- a-InGaZnO (In:Ga:Zn = 2:1:2), O atom (bonded to 1 In, 1 Ga and 1 Zn; 3.66 Å from the defect) at interstitial H (charge +1; as a hydroxyl; nearest metals Zn at 2.4 Å, Zn at 2.4 Å, In at 2.5 Å, In at 2.6 Å and Ga at 2.7 Å): LAK on r2SCAN geometries (remark: such values missed their lab check; a learned potential made the glass) nuclear quadrupole coupling constant C_Q of ¹⁷O 4.49 MHz
- (0001)-oriented α-Al2O3 with a hydroxylated surface, 15.3 bridge-bonded OH per nm², reaction O-H* + Ir(acac)3 → O-Ir(acac)2* + Hacac (first ligand exchange), 1.37 nm² cell: HSE06-D3(BJ)//r2SCAN+rVV10 (remark: not checked against measurements; a bond of the adsorbed molecule has already changed; a structure isn't fully relaxed) adsorption energy before reaction (negative if bound) -1.20 eV
- OH-terminated SiO2(101) (α-cristobalite, single silanols, 4.9 OH nm⁻²), etch step (*O)3Si(CH3) + Cl(g) → (*O)3Si(CH2•) + HCl(g) (Cl• taking H), 1.63 nm² cell: rev-vdW-DF2//r2SCAN+rVV10 (remark: r2SCAN+rVV10 missed its lab check on barriers; semilocal DFT tends to lower or remove radicals' barriers; without the halogen atom's spin-orbit coupling) TS energy relative to isolated reactants -0.34 eV
- Nb4N3 (I4/mmm), Fe_N center, the lowest of the inequivalent sites: r²SCAN (remark: not checked against measurements) solution energy of Fe relative to bulk Fe and N2 6.04 eV
- aqueous-phase [La(C2O4)2(H2O)4]−, dodecahedral, singlet, ligand bound by 4 carboxyl O; ligand, in any protonation state: oxalate: B3LYP-D4/C-PCM with 12 explicit outer waters average La–O bond distance for coordinated carboxy groups 2.567 Å, average La–Ow bond distance 2.655 Å, number of solute–H···OH₂ hydrogen bonds to the outer waters 8, number of hydrogen bonds accepted from outer-sphere water molecules 9
- in-plane migration of the substitutional Si plus Ru-site vacancy pair along the Σ3 (112)[1-10] symmetric tilt boundary of RuAl with the CsCl structure: GGA-PBEsol (remark: not checked against measurements; the defect's lowest form includes an antisite, and might come apart; a path might leave an antisite behind) ΔEm ([1-10]) 2.37 eV, ΔEm ([11-1]) 2.86 eV
- monoclinic zirconium oxide, C_O–F_O pair, charge 0, spin 1/2, on the O site with 4 Zr at a mean 2.21 Å and the O site with 3 Zr at a mean 2.09 Å, about C1 symmetry, nucleus: Zr with 6 O at 2.07 to 2.33 Å and 1 C at 2.20 Å, 2.2 Å from the atom with the most spin: DD-PBE0 on HSE06 geometries (remark: this charge is never the stable one) net unpaired spin inside the atomic Voronoi polyhedron 0.004 electrons
- Si(001)-(2×1), bare except at the reaction site, reaction SiH2Cl* → SiH2* + Cl* (decomposition of an adsorbed fragment; the group's Cl moves to a surface Si atom that is three or more bonds from its site, and its Si atom bonds to a surface Si atom that is two bonds from its site) at the two atoms of one dimer (Si-SiH2Cl and Si-Cl), 2.36 nm² cell: transition-state theory on r2SCAN+rVV10 (remark: this method missed its lab check on barriers; a state with two lone dangling bonds may have a lower, spin-polarized form; the reference surface relaxed to a lower form) log10 of the rate constant in s⁻¹ at 400 °C 7.6
- Ga-site vacancy close to the Al2SiO5/GaN(0001) interface, 6.1 Å into the GaN from interface 1, the Ga face, (0001), of GaN against Al2SiO5, at a site bonded to 4 N: HSE (remark: one site in one model; the defect moves or rebonds away from this site; not converged with the cell's size; a broken-symmetry spin state; this method missed its lab check) U_eff = E(q+1) + E(q−1) − 2E(q) at q = +2 -0.09 eV
- Si-O cleavage by aqueous HO2⁻ (O-O bond preserved) in a Si(OSiH3)(OH)F-OSiH3 cluster representing SiO2, 3 further explicit waters, etchant at 1 mol/L, associative path: PBE0-D3(BJ)/SMD//B3LYP-D4 (remark: this method missed its lab check) ΔGRC relative to isolated reactants (T = 25 °C) -28.5 kJ mol⁻¹, ΔG of TS1 for Si-O bond formation at 25 °C with respect to the separate reactants 15.6 kJ mol⁻¹, ΔG(INT) vs. separated reactants (adduct, 25 °C) -15.4 kJ mol⁻¹, ΔG‡(TS2) with respect to the separated reactants for Si–O bond scission at 25 °C 38.3 kJ mol⁻¹, Gibbs energy ΔG of the post-reactive complex relative to the reactants at infinite separation (25 °C) 0.8 kJ mol⁻¹
- formation of SiHF2(OSiH3) and H2SO4 from SiHF2(SiH3) and S(O)2(OH)(OOH) in aqueous solution, undissociated molecules at 1 mol/L in pure water, no explicit solvent: LC-ωPBE-D3(BJ)/SMD//B3LYP-D4 (remark: checked against only a few measurements) change in Gibbs energy on reaction at 25 °C -566.1 kJ mol⁻¹
- single iron atom on the (0001) face of magnesium: r2SCAN+rVV10 (remark: this method missed its lab check on barriers) activation energy for adatom hopping along the easiest direction 0.022 eV
- Al–As bond cleavage in Al(OH)2(H2O)-AsH2 (a cluster model of AlAs) by OH⁻ in aqueous solution, 3 further explicit waters, etchant at 1 mol/L, hydrolysis: LC-ωPBE-D3(BJ)/SMD//B3LYP-D4 (remark: this method missed its lab check; the change with temperature is unreliable; the metal has fewer neighbors than in many solids, so may react far more easily than its film; the metal may hold too few waters; ωB97M-V's barriers on metals are below measured ones) per-bond log10 TST rate (rate in s⁻¹) for 1 M etchant at T = 80 °C 8.7
- Si0.5Ge0.5(100), with OH on each dimer's Si and H on its Ge, on alternate sides of the row, band of the Si-O stretch of OH bonded to Si (mixed with the bend of OH bonded to Si; motion of the slab's own bonds; the higher in wavenumber of 2 such; 2 modes per cell) at the reacting site before the step O-H* + MoO2Cl2 → O-MoO2Cl* + HCl, 1.2 nm² cell: GGA-PBEsol (remark: not checked against measurements; one random arrangement of the alloy; rough, from few k-points) absolute IR intensity A per cell (E ∥ surface, both directions summed) 160 km/mol
- VCl4 + CH3OH → V(CH3O)Cl3 + HCl (gas-phase protonolysis): PW6B95-D3(BJ)//ωB97X-D3(BJ) (remark: the same calculation in ωB97M-V missed its lab check on transition metals' reaction enthalpies) enthalpy change from reactants to products at 298 K -18.2 kJ mol⁻¹
- intermediate of the gas-phase silylation Ir(cod)Cp + SiH4 → Ir(SiH3)(cod) + CpH, singlet, whose only reacting bonds are the old Ir-C and the new Ir-Si; cod: 1,5-cyclooctadiene: PW6B95-D3(BJ)//ωB97X-D3(BJ) (remark: not checked against measurements) enthalpy minus the summed enthalpies of the isolated reactants, all at 298 K 48.8 kJ mol⁻¹